Simulation summary

PBEsol run on cubic Ru3Al in #225, on the lattice of Fe3Al (remark: without LO-TO splitting) finished: highest phonon wavenumber at q = 0 (without LO–TO splitting) = 422 cm-1
HSE06 run on tetragonal LuRhAu2 in #123, on the lattice of ScRhAu2 finished: calculated band gap = 0.00 eV
BLYP run on CaMg2Sb2 in P-3m1, +0.5% uniaxial strain along [11-20] finished: calculated smallest direct gap = 1.421 eV
PBEsol run on rhombohedral KNa2Au3SbP in #160, -1.6% biaxial strain in the (0001) plane finished: energy relative to the unstrained structure = 2.052 meV per atom, average in-plane stress (tensile positive) = -0.867 GPa